Simulation summary

- Th₂TiGeO₈ (space group I-4m2, #119): r2SCAN, at 300 K with vibrations phonon-corrected volume V at room temperature from the r2SCAN meta-GGA 14.73 Å³/atom
- Pb₂(BF₄)F₃ (space group Fdd2, #43), ISPIN = 1: DFT-PBE computed energy band gap 5.29 eV
- NaAl₃P₂Se₂ (space group P-4m2, #115): r2SCAN+rVV10 E_f -0.94 eV per atom
- LiBPO4F (space group Cc): DFT-r2SCAN mass per unit volume 2.54 g cm⁻³, E_hull (compound itself excluded from the hull) 71 meV per atom, cohesion energy 5.51 eV per atom
- Ti₂CoIr (space group Fm-3m, #225): DFT-r2SCAN E_f -0.73 eV per atom
- Rb₃LuI₆ (space group C2, #5): DFT-HSE06 computed smallest direct gap 4.89 eV
- TaWS₄ (space group Pm, #6): r2SCAN+rVV10 mass per unit volume 7.30 g cm⁻³, E_hull (compound itself excluded from the hull) 11 meV per atom, cohesion energy 5.89 eV per atom, density of states at the Fermi level 0.33 per eV per atom
- BiMg₂AlO₆ (space group R3, #146): DFT-r2SCAN Debye-averaged speed of sound 4.51 km s⁻¹, max. P-wave velocity VP over all directions 7.44 km s⁻¹, minimum sound velocity over all directions 3.71 km s⁻¹, polycrystalline specific acoustic impedance ρv_L 42.6 MRayl, Cahill's glass limit of the phonon thermal conductivity at room temperature 1.38 W/(m K)